rubidium lithium yttrium phosphide Rb<sub>2</sub>LiYP<sub>2</sub> [P-4m2]; r²SCANh; calculated band gap: 2.64 eV
SnAgCs<sub>2</sub>As<sub>2</sub>Cl [I-4m2]; hybrid DFT (HSE06); calculated band gap: 0.00 eV
cesium sodium gallium hydride Cs<sub>2</sub>NaGaH<sub>6</sub> [Fm-3m]; DFT-PBEsol; calculated band gap: 1.00 eV
K2Mn(BO3)2 [R-3m]; DFT (r2SCAN); calculated band gap: 1.21 eV
Gd6C2O5 [C2/m]; DFT-PBE; calculated band gap: 0.00 eV
Dion–Jacobson layered perovskite Nb<sub>3</sub>Ca<sub>2</sub>RbO<sub>10</sub>; hybrid DFT (HSE06); calculated band gap: 3.07 eV
BaB<sub>2</sub>F<sub>8</sub> [P422]; DD-r²SCANH with spin-orbit coupling; calculated band gap: 13.94 eV
zinc thorium tungsten oxide ZnThWO<sub>6</sub> [Cm]; hybrid DFT (HSE06); calculated band gap: 3.53 eV
potassium niobium selenide KNbSe<sub>2</sub> [P6<sub>3</sub>/mmc], NM calculation; DFT (r2SCAN); calculated band gap: 0.88 eV
Lu<sub>3</sub>PS<sub>3</sub> [Pmmm]; DFT (r2SCAN); calculated band gap: 0.50 eV
Cs<sub>2</sub>SbCl<sub>6</sub> [Fm-3m], NM calculation; r²SCAN+rVV10; calculated band gap: 0.00 eV
LuBiTeS2 [R3m]; r²SCAN+rVV10; calculated band gap: 1.58 eV
cesium lanthanum bromide CsLaBr<sub>4</sub> [R-3m]; HSEsol; calculated band gap: 5.09 eV
rubidium scandium sulfide RbScS<sub>2</sub> [R-3m]; DD-r²SCANH with spin-orbit coupling; calculated band gap: 3.30 eV
BI<sub>3</sub> [P6<sub>3</sub>/m]; hybrid DFT (HSE06); calculated band gap: 3.62 eV
BaSiO3 [P212121]; DD-r²SCANH with spin-orbit coupling; calculated band gap: 8.31 eV